Calculated properties

Q: What does DD-PBE0 on HSE06 geometries give for Se_{O} in α-quartz silica (space group No. 154) (charge -1, spin 1/2, about C1 symmetry, nucleus: Si with 3 O at 1.67 to 1.69 Å and 1 Se at 2.43 Å, with the most spin) (remark: this charge is never the stable one)?
A: The net spin on the atom (in its Voronoi cell) is 0.483 electrons.

Task: estimate the DD-PBE0 on HSE06 geometries result for the (C_{Si}–Pt_{Si}) defect complex in c-silicon (charge -1, spin 1/2, about Cs symmetry, nucleus: Si with 4 Si at 2.35 to 2.37 Å, 6.02 Å from the atom with the most spin, mean of 2 alike).
Answer: net spin on the atom (in its Voronoi cell) 0.029 electrons

Task: estimate the PBEsol on HSE06 geometries result for Au_{Si} in beta-silicon nitride (charge +1, spin 1, about C1 symmetry, nucleus: Si with 4 N at 1.69 to 1.77 Å, 3.3 Å from the atom with the most spin).
Answer: net spin on the atom (in its Voronoi cell) 0.012 electrons

Q: What does PBEsol on HSE06 geometries give for In_{Si} in 4H-silicon carbide (space group No. 186) (4H polytype, charge 0, spin 1/2, on the hexagonal site of Si, about C1 symmetry, nucleus: Si with 4 C at 1.86 to 1.90 Å, 1.86 Å from the atom with the most spin)?
A: The net spin on the atom (in its Voronoi cell) is 0.011 electrons.

Task: estimate the HSE06 result for Ru_{Hf} in baddeleyite-type hafnium oxide (charge 0, spin 1, about C1 symmetry, nucleus: Hf with 7 O at 2.04 to 2.22 Å, 3.16 Å from the atom with the most spin).
Answer: net spin on the atom (in its Voronoi cell) 0.001 electrons

Task: estimate the DD-PBE0 on HSE06 geometries result for the (B_{Si}–Hᵢ) defect complex in sinoite (disilicon dinitride oxide) (charge +1, spin 1/2, about C1 symmetry, nucleus: Si with 1 O at 1.61 Å and 3 N at 1.69 to 1.80 Å, 1.8 Å from the atom with the most spin).
Answer: net spin on the atom (in its Voronoi cell) -0.003 electrons

Q: What does r²SCAN on HSE06 geometries give for the (Sn_{Ga}–Oᵢ) defect complex in IGZO (space group No. 10) (Ga and Zn ordered in rows, charge 0, spin 1/2, about C1 symmetry, nucleus: Zn with 5 O at 1.94 to 2.14 Å, 2.14 Å from the atom with the most spin, mean of 2 alike) (remark: this charge is never the stable one)?
A: The net spin on the atom (in its Voronoi cell) is 0.001 electrons.

Q: What does r²SCAN on HSE06 geometries give for the (O_{C}–Va_{C}) defect complex in diamond (carbon) (charge -1, spin 3/2, about Cs symmetry, nucleus: C with 4 C at 1.53 to 1.55 Å, 2.34 Å from the atom with the most spin, mean of 2 alike) (remark: the ground state is unsure)?
A: The net spin on the atom (in its Voronoi cell) is 0.037 electrons.